Calculated properties

With ωB97M-V/SMD//B3LYP-D4, we obtain for the aqueous cleavage of the Si-O bond of Si(CH3)(OH)2-OH (a cluster model of a low-k organosilicate) by acid hydrolysis with H3O⁺ (3 further explicit waters, etchant at 1 mol/L, associative path) (remark: this method missed its lab check; probably too high, as the hydronium must stay beside the bond) a gas-phase electronic contribution to ΔG‡ at 25 °C of -54.5 kJ/mol, a solvation contribution to the Gibbs free energy of activation (implicit solvent, 25 °C) of 52.5 kJ/mol, a vibrational zero-point term in the activation Gibbs energy at T = 25 °C of 20.6 kJ/mol, a thermal enthalpy contribution to the Gibbs free energy of activation at 25 °C of -4.7 kJ/mol and an entropy term (-TΔS) of the free energy barrier at 25 °C of 62.6 kJ/mol.